DFT results

crystal; symmetry; case; theory; remark; γ_surf [J/m²]
Ca₆O₈Ti (100); #225; -; r2SCAN meta-GGA; -; 0.74
La7Ti8VSb8O48; P312; (10-11) surface; r2SCAN meta-GGA; may be polar; 0.92
BiMg₇O₄₈Ta₁₆ (113); #69; -; r2SCAN meta-GGA; -; 1.42
Cu₂Ga₂S₃Se (110); #5; -; r²SCAN+rVV10; -; 0.69